DFT results

Lu8CuGe3O20 [P1, triclinic]
functional: r2SCAN
formation enthalpy: -2.94 eV per atom